Crystal & Space group & Functional & Electronic density of states near the Fermi level (within about 0.4 eV) [states/eV per atom] & Voigt–Reuss–Hill shear modulus [GPa] & E$_{Hill}$ [GPa] & ω$_{max}$(Γ) of the simulation cell [cm⁻¹] & Poisson's ratio (Hill) & v$_L$ (polycrystal) [km/s] \\
\hline
Zr$_4$TeS$_3$ & #25 & HSE06 & 0.346 & 81.01 & 201.0 & 351.3 & 0.241 & 6.074 \\